Computed values

When Cs4SnTe2S2 (Cmm2) is calculated with DFT-PBEsol, the mean distance from Te to its nearest neighbour is 2.789 Å.

When CSi$_3$ (P$\bar{4}$m2, #115) is calculated with DFT-PBEsol, the lattice constant a is 3.413 Å and the lattice constant c is 4.997 Å.

We ran WC on ordered CdAl$_{0.5}$Ga$_{1.5}$S$_4$ (C2, #5) (remark: doubtful) and found that its hole mass (harmonic mean over directions) is 0.640 m_e.

When the (110) Al$_3$CuNiIr surface (P4mm, #99) (8.4 Å film) is calculated with DFT-PBE, the work function is 4.78 eV.

We ran RPBE on a (100) thin film of IrTiO$_4$ (about 10 Å thick ({110} on the underlying tetragonal axes), with Se for the outermost O) and found that its calculated band gap is 0.00 eV.

We ran DFT-PBEsol on the neutral point defect $\mathrm{V_{N}}$ (next to 2 In, 3 Sc and 1 Y) in InSc$_2$YN$_4$ (I$\bar{4}$m2, #119) (under -0.75% of biaxial strain in the (001) plane, 40-atom cell) and found that its mean outward shift of the defect site's first shell of neighbours is 0.043 Å and its largest shift of a host atom is 0.144 Å.

We ran PBEsol+D3 on a 2D form of In$_3$Se$_2$S (Cm, #8) (1 layer) and found that its mean electron mass is 0.20 electron masses.

We ran DFT-PBEsol on the (111) surface of NaTl-type LiZn (Fd-3m) (3.5 Å film) and found that its density of states within about 0.2 eV of the Fermi level is 0.273 states/eV per atom.